Calculated properties

[HSE06 (partly with r2SCAN force constants) + T-matrix and Boltzmann transport] alpha-Ga2O3, molybdenum-for-gallium substitution (MoGa), charge state +3, free-carrier scattering neglected, defect concentration 1 × 10²⁰ cm⁻³ (remark: the same calculation in r2SCAN missed its lab check on dopants that give free carriers; the defect's scattering is probably a little low; the change in the bonds probably reaches beyond the atoms calculated): mean phonon-defect scattering rate (1.5 THz) = 4.7 ns⁻¹, mean phonon-defect scattering rate (2 THz) = 21 ns⁻¹, mean phonon-defect scattering rate (3 THz) = 150 ns⁻¹, mean phonon-defect scattering rate (4 THz) = 120 ns⁻¹, mean phonon-defect scattering rate (6 THz) = 130 ns⁻¹, mean phonon-defect scattering rate (8 THz) = 150 ns⁻¹
[HSE06 (partly with r2SCAN force constants) + T-matrix and Boltzmann transport] 3C-SiC in F-43m, Au on C's site, charge +3, no free-carrier scattering, 1e20 defects/cm³ (remark: the same calculation in r2SCAN missed its lab check on dopants that give free carriers; the defect's scattering is probably a little low; from a small supercell, whose images affect the defect strongly): mean phonon-defect scattering rate (2 THz) = 150 ns⁻¹, mean phonon-defect scattering rate (3 THz) = 35 ns⁻¹, mean phonon-defect scattering rate (4 THz) = 19 ns⁻¹, mean phonon-defect scattering rate (6 THz) = 37 ns⁻¹, mean phonon-defect scattering rate (8 THz) = 120 ns⁻¹, mean phonon-defect scattering rate (12 THz) = 140 ns⁻¹
[r2SCAN + T-matrix and Boltzmann transport] diamond (C), silver on a lattice site (AgC), neutral charge state, spin moment 3 μB, defect density 1×10²⁰ cm⁻³ (remark: this method missed its lab check; leaves out scattering by the defect's spin or reorientation): mean phonon-defect scattering rate (4 THz) = 16 ns⁻¹, mean phonon-defect scattering rate (6 THz) = 480 ns⁻¹, mean phonon-defect scattering rate (8 THz) = 46 ns⁻¹, mean phonon-defect scattering rate (12 THz) = 47 ns⁻¹, mean phonon-defect scattering rate (16 THz) = 100 ns⁻¹, mean phonon-defect scattering rate (24 THz) = 110 ns⁻¹
[PBEsol (partly with r2SCAN force constants) + T-matrix and Boltzmann transport] wurtzite AlN, tantalum-for-aluminum substitution (TaAl), neutral charge state, spin moment 2 μB, defect density 1×10²⁰ cm⁻³ (remark: the same calculation in r2SCAN missed its lab check; leaves out scattering by the defect's spin or reorientation): mean phonon-defect scattering rate (2 THz) = 13 ns⁻¹, mean phonon-defect scattering rate (3 THz) = 460 ns⁻¹, mean phonon-defect scattering rate (4 THz) = 270 ns⁻¹, mean phonon-defect scattering rate (6 THz) = 130 ns⁻¹, mean phonon-defect scattering rate (8 THz) = 110 ns⁻¹, mean phonon-defect scattering rate (12 THz) = 99 ns⁻¹
[HSE06 (partly with r2SCAN force constants) + T-matrix and Boltzmann transport] c-Si, tellurium on a lattice site (TeSi), charge state +1, 1 unpaired electron, free-carrier scattering neglected, defect concentration 1 × 10²⁰ cm⁻³ (remark: the same calculation in r2SCAN missed its lab check on dopants that give free carriers; leaves out scattering by the defect's spin or reorientation; from a small supercell, whose images affect the defect strongly): mean phonon-defect scattering rate (1 THz) = 0.63 ns⁻¹, mean phonon-defect scattering rate (1.5 THz) = 5.2 ns⁻¹, mean phonon-defect scattering rate (2 THz) = 55 ns⁻¹, mean phonon-defect scattering rate (3 THz) = 130 ns⁻¹, mean phonon-defect scattering rate (4 THz) = 110 ns⁻¹, mean phonon-defect scattering rate (6 THz) = 110 ns⁻¹
[HSE06 (partly with r2SCAN force constants) + T-matrix and Boltzmann transport] zinc-blende InP in F-43m, Ti on In's site, charge +1, no free-carrier scattering, 1e20 defects/cm³ (remark: the same calculation in r2SCAN missed its lab check on dopants that give free carriers; the defect's scattering is probably a little low): mean phonon-defect scattering rate (0.5 THz) = 0.055 ns⁻¹, mean phonon-defect scattering rate (1 THz) = 1.2 ns⁻¹, mean phonon-defect scattering rate (1.5 THz) = 9.5 ns⁻¹, mean phonon-defect scattering rate (2 THz) = 32 ns⁻¹, mean phonon-defect scattering rate (3 THz) = 84 ns⁻¹
[PBEsol (partly with r2SCAN force constants) + T-matrix and Boltzmann transport] zincite (ZnO), iron-for-zinc substitution (FeZn), defect charge +1, spin moment 5 μB, concentration 1·10²⁰ cm⁻³, neglecting scattering by free electrons and holes (remark: the same calculation in r2SCAN missed its lab check on dopants that give free carriers; the defect's scattering is probably a little low; leaves out scattering by the defect's spin or reorientation; the longest shear waves are probably too slow): mean phonon-defect scattering rate (0.5 THz) = 0.0034 ns⁻¹, mean phonon-defect scattering rate (1 THz) = 0.053 ns⁻¹
[PBEsol (partly with r2SCAN force constants) + T-matrix and Boltzmann transport] Ga1 In1 O4 Zn1 in No. 160, arsenic-for-gallium substitution (AsGa), ordered approximant, net defect charge +2 e, 1×10²⁶ defects/m³, e-ph scattering omitted (remark: the same calculation in r2SCAN missed its lab check on dopants that give free carriers; the defect's scattering is probably a little low; the real, disordered material conducts heat much less well): mean phonon-defect scattering rate (0.5 THz) = 0.012 ns⁻¹, mean phonon-defect scattering rate (1 THz) = 0.16 ns⁻¹, mean phonon-defect scattering rate (1.5 THz) = 0.67 ns⁻¹, mean phonon-defect scattering rate (2 THz) = 2.3 ns⁻¹, mean phonon-defect scattering rate (3 THz) = 22 ns⁻¹, mean phonon-defect scattering rate (4 THz) = 40 ns⁻¹
[r2SCAN + T-matrix and Boltzmann transport] α-GaN, chlorine-for-nitrogen substitution (ClN), charge state +2, free-carrier scattering neglected, defect concentration 1 × 10²⁰ cm⁻³ (remark: this method missed its lab check on dopants that give free carriers; the defect's scattering is probably a little low): mean phonon-defect scattering rate (1 THz) = 0.060 ns⁻¹, mean phonon-defect scattering rate (1.5 THz) = 0.35 ns⁻¹, mean phonon-defect scattering rate (2 THz) = 1.5 ns⁻¹, mean phonon-defect scattering rate (3 THz) = 47 ns⁻¹, mean phonon-defect scattering rate (4 THz) = 92 ns⁻¹, mean phonon-defect scattering rate (6 THz) = 71 ns⁻¹
[r2SCAN + T-matrix and Boltzmann transport] alpha-Ge, phosphorus on a lattice site (PGe), charge state +1, free-carrier scattering neglected, defect concentration 1 × 10²⁰ cm⁻³ (remark: this method missed its lab check on dopants that give free carriers): mean phonon-defect scattering rate (0.5 THz) = 0.0041 ns⁻¹, mean phonon-defect scattering rate (1 THz) = 0.068 ns⁻¹, mean phonon-defect scattering rate (1.5 THz) = 0.42 ns⁻¹, mean phonon-defect scattering rate (2 THz) = 5.0 ns⁻¹, mean phonon-defect scattering rate (3 THz) = 28 ns⁻¹, mean phonon-defect scattering rate (4 THz) = 27 ns⁻¹